When Li on C's site in 4H-SiC [P63mc] (4H polytype, quasi-cubic (k) C site, charge +3, Li relaxed off the site, like an interstitial beside a vacancy, no free-carrier scattering, 1e20 defects/cm³, averaged over directions) is calculated with r2SCAN + T-matrix and Boltzmann transport (remark: this method missed its lab check on dopants that give free carriers), the κ_lat at room temperature with the defects modeled as pure mass disorder is 424 W/(m K).